When Mo(CH3C(CH2)(CH3)N)((CH3)3CN) adsorbed on Mo(111) is calculated with rev-vdW-DF2, the shortest bond from adsorbate Mo to surface Mo is 2.50 Å, the shortest C-Mo distance (adsorbate C, surface Mo) is 2.17 Å, the shortest N-Mo distance (adsorbate N, surface Mo) is 2.09 Å, the maximum C–C bond distance in the adsorbate is 1.54 Å, the longest Mo–N bond in the adsorbed species is 2.04 Å and the longest C–N bond in the adsorbed species is 1.50 Å.

When Mo(NH3)F2 adsorbed on Mo/N-terminated β-Mo2N(001) is calculated with rev-vdW-DF2, the shortest bond from adsorbate Mo to surface Mo is 2.29 Å, the shortest F-Mo distance (adsorbate F, surface Mo) is 2.14 Å, the d(Mo–F) in the adsorbate is 2.05 Å, the d(Mo–N) in the adsorbate is 2.26 Å and the d(N–H) in the adsorbate is 1.02 Å.